Q: What does r2SCAN+rVV10 give for an amorphous solid of 40.0% P2O5, 20.0% Al2O3, 35.0% Na2O, 5.0% K2O by moles (remark: a learned potential made the glass; this method failed its lab check; its conductivities tend to be low)?
A: The Allen–Feldman thermal conductivity κ_AF at T = 600 K is 0.744 W/(m·K).

Q: What does r2SCAN+rVV10 give for amorphous In8Se56S36 (remark: a learned potential made the glass; this method failed its lab check; its conductivities tend to be low)?
A: The Allen–Feldman thermal conductivity κ_AF at T = 100 K is 0.121 W/(m·K), the Allen–Feldman thermal conductivity κ_AF at T = 150 K is 0.126 W/(m·K), the Allen–Feldman thermal conductivity κ_AF at T = 200 K is 0.128 W/(m·K), the Allen–Feldman thermal conductivity κ_AF at T = 250 K is 0.129 W/(m·K), the Allen–Feldman thermal conductivity κ_AF at T = 400 K is 0.130 W/(m·K) and the Allen–Feldman thermal conductivity κ_AF at T = 500 K is 0.130 W/(m·K).

Q: What does r2SCAN+rVV10 give for zinc indium gallium oxide glass (In/(Zn+In+Ga) = 0.3, Ga/(Zn+In+Ga) = 0.27) (remark: a learned potential made the glass)?
A: The mass density ρ_m is 6.00 g/cm3.

Q: What does r2SCAN+rVV10 give for La0.52Hf0.48Ox glass (remark: a learned potential made the glass; this method failed its lab check; its conductivities tend to be low)?
A: The Allen–Feldman thermal conductivity κ_AF at T = 100 K is 0.404 W/(m·K), the Allen–Feldman thermal conductivity κ_AF at T = 150 K is 0.536 W/(m·K), the Allen–Feldman thermal conductivity κ_AF at T = 200 K is 0.628 W/(m·K), the Allen–Feldman thermal conductivity κ_AF at T = 250 K is 0.691 W/(m·K), the Allen–Feldman thermal conductivity κ_AF at T = 400 K is 0.785 W/(m·K) and the Allen–Feldman thermal conductivity κ_AF at T = 500 K is 0.813 W/(m·K).

Task: estimate the r²SCAN result for Fe0.64B0.19Al0.17 glass (remark: a learned potential made the glass).
Answer: constant-volume specific heat (harmonic approximation, 100 K) 0.240 J/(g K), constant-volume specific heat (harmonic approximation, 150 K) 0.354 J/(g K), constant-volume specific heat (harmonic approximation, 200 K) 0.425 J/(g K), constant-volume specific heat (harmonic approximation, 250 K) 0.470 J/(g K), constant-volume specific heat (harmonic approximation, 300 K) 0.500 J/(g K) and constant-volume specific heat (harmonic approximation, 400 K) 0.534 J/(g K)

Q: What does r2SCAN+rVV10 give for zinc indium gallium oxide glass (In/(Zn+In+Ga) = 0.35, Ga/(Zn+In+Ga) = 0.16) (remark: a learned potential made the glass)?
A: The constant-volume specific heat (harmonic approximation, 100 K) is 0.200 J/(g K), the constant-volume specific heat (harmonic approximation, 150 K) is 0.286 J/(g K), the constant-volume specific heat (harmonic approximation, 200 K) is 0.351 J/(g K), the constant-volume specific heat (harmonic approximation, 250 K) is 0.398 J/(g K), the constant-volume specific heat (harmonic approximation, 300 K) is 0.432 J/(g K) and the constant-volume specific heat (harmonic approximation, 400 K) is 0.473 J/(g K).

Task: estimate the r²SCAN result for silicon yttrium oxynitride glass (Si0.82Y0.18O1.51N0.267) (remark: a learned potential made the glass).
Answer: form. energy -2.732 eV atom⁻¹

Task: estimate the HSE06 result for the point defect Br_O in tantalum-oxygen glass (28.6 at.% Ta and 71.4 at.% O) (mean over sites) (remark: this method failed its lab check; a learned potential made the glass).
Answer: E(+1/0) - E_VBM 4.31 eV, E_CBM - E(+1/0) 0.58 eV, E(0/-1) - E_VBM 4.21 eV, E_CBM - E(0/-1) 0.68 eV, E(+1/-1) - E_VBM 4.26 eV and E_CBM - E(+1/-1) 0.63 eV

Task: estimate the r2SCAN+rVV10 result for Hf0.51Zr0.4Sr0.09Ox glass (remark: a learned potential made the glass).
Answer: Cahill minimum lattice thermal conductivity at 300 K 0.94 W/(m·K), high-temperature limit of the Cahill-Pohl minimum thermal conductivity 1.1 W/(m·K), longitudinal wave velocity 5.11 km s⁻¹ and transverse acoustic velocity 2.66 km s⁻¹

Task: estimate the r2SCAN+rVV10 result for Si0.42Al0.4Zr0.18Ox glass (remark: a learned potential made the glass).
Answer: dens. 3.044 g/cm3, Young's modulus 94.631 GPa, average cation coordination number 4.493, average bond length d_avg 1.806 Å and energy of formation from the elements -3.151 eV atom⁻¹

Task: estimate the r2SCAN+rVV10 result for Si0.54La0.4Zr0.06Ox glass (remark: a learned potential made the glass; this method failed its lab check; its conductivities tend to be low).
Answer: Allen–Feldman thermal conductivity κ_AF at T = 100 K 0.354 W/(m·K), Allen–Feldman thermal conductivity κ_AF at T = 150 K 0.463 W/(m·K), Allen–Feldman thermal conductivity κ_AF at T = 200 K 0.538 W/(m·K), Allen–Feldman thermal conductivity κ_AF at T = 250 K 0.591 W/(m·K), Allen–Feldman thermal conductivity κ_AF at T = 400 K 0.683 W/(m·K) and Allen–Feldman thermal conductivity κ_AF at T = 500 K 0.716 W/(m·K)

Task: estimate the r²SCAN result for the point defect Nb_Ga in indium-gallium-zinc-oxygen glass (14.3 at.% In, 14.3 at.% Ga, 14.3 at.% Zn and 57.1 at.% O) (mean over sites, Fermi level at the valence band's top, against bcc Nb and α-Ga) (remark: the same calculation in HSE06 failed its lab check; a learned potential made the glass).
Answer: formation energy in charge state +2 -5.19 eV

Task: estimate the r2SCAN+rVV10 result for SiNH glass (atomic ratio Si:N:H = 35:40:25, 2.062 g/cm3) (remark: a learned potential made the glass).
Answer: pressure in the simulation cell -1.8 GPa

Task: estimate the r2SCAN+rVV10 result for tin zirconium oxide glass (Zr/(Sn+Zr) = 0.23) (remark: a learned potential made the glass).
Answer: constant-volume specific heat (harmonic approximation, 100 K) 0.159 J/(g K), constant-volume specific heat (harmonic approximation, 150 K) 0.241 J/(g K), constant-volume specific heat (harmonic approximation, 200 K) 0.306 J/(g K), constant-volume specific heat (harmonic approximation, 250 K) 0.355 J/(g K), constant-volume specific heat (harmonic approximation, 300 K) 0.391 J/(g K) and constant-volume specific heat (harmonic approximation, 400 K) 0.436 J/(g K)

Task: estimate the r2SCAN+rVV10 result for silicon-boron-carbon-nitrogen glass (62 at.% Si, 22 at.% B, 10 at.% C and 6 at.% N, 2.080 g/cm3) (remark: a learned potential made the glass).
Answer: Cahill minimum lattice thermal conductivity at 300 K 1.1 W/(m·K), high-temperature limit of the Cahill-Pohl minimum thermal conductivity 1.4 W/(m·K), longitudinal wave velocity 7.77 km s⁻¹ and transverse acoustic velocity 4.66 km s⁻¹

Q: What does r2SCAN+rVV10 give for Al0.79P0.21Ox glass (remark: a learned potential made the glass)?
A: The average BEC of Al is 2.75 e, the average BEC of O is -1.71 e and the average BEC of P is 3.54 e.